According to r²SCAN, the Nb-Au-Zn compound NbAu2Zn (Fm-3m) (on the lattice of NbRh2Zn) has a ⟨dNN⟩ of 2.671 Å and an average nearest-neighbor distance at the 8-coordinate Au site of 2.671 Å. According to rev-vdW-DF2, Ge2TiSe2Te2 (C2/m) (on the lattice of Ge2SnSe2Te2) has a ⟨dNN⟩ of 2.617 Å and an average nearest-neighbor distance at the 6-coordinate Ti site of 2.717 Å. According to r²SCAN, FeNi2Au (R-3m) (+1.5% biaxial strain in the (0001) plane, other dimensions held) has a ⟨dNN⟩ of 2.510 Å, a minimum first-shell coordination distance d_min of Au of 2.752 Å and a longest Au bond length in the first coordination shell of 2.761 Å. At the HSE level, double perovskite TaLa2NaO6 (+4.5% shear strain between [010] and [001]) shows a ⟨dNN⟩ of 2.095 Å, a minimum first-shell coordination distance d_min of O of 1.971 Å and a longest O bond length in the first coordination shell of 2.001 Å. At the r²SCAN level, rhodium copper oxide (RhCuO3) (C2/m) (on the lattice of CoCuO3) shows a ⟨dNN⟩ of 1.858 Å and an average nearest-neighbor distance at the 6-coordinate Rh site of 1.929 Å. According to r²SCAN, CaP2S4 (I4/m) (on the lattice of CaB2S4) has a ⟨dNN⟩ of 2.382 Å and an average nearest-neighbor distance at the 4-coordinate P site of 2.315 Å. At the HSE level, ilmenite-type ZnGeO3 (+3% shear strain between [1-100] and [0001]) shows a ⟨dNN⟩ of 1.892 Å, a minimum first-shell coordination distance d_min of Zn of 1.992 Å and a longest Zn bond length in the first coordination shell of 2.015 Å. According to HSE, Ba6ZrO8 (Fm-3m) (+6.75% shear strain between [110] and [001]) has a ⟨dNN⟩ of 2.431 Å, a minimum first-shell coordination distance d_min of Zr of 2.154 Å and a longest Zr bond length in the first coordination shell of 2.155 Å. According to r²SCAN, pyrochlore V2Y2O7 (+2.25% biaxial strain in the (111) plane, other dimensions held) has a ⟨dNN⟩ of 2.020 Å, a minimum first-shell coordination distance d_min of Y of 2.193 Å and a longest Y bond length in the first coordination shell of 2.200 Å. At the r²SCAN level, Ag4InGa (Cmcm) (-1.5% biaxial strain in the (100) plane, other dimensions held) shows a ⟨dNN⟩ of 2.758 Å, a minimum first-shell coordination distance d_min of Ga of 2.624 Å and a longest Ga bond length in the first coordination shell of 2.897 Å.